DFT results

Task: estimate the DFT (PBEsol) result for a (111) film of CaCl2 (about 8 Å thick, with F for the outermost Cl).
Answer: ionisation energy 6.27 eV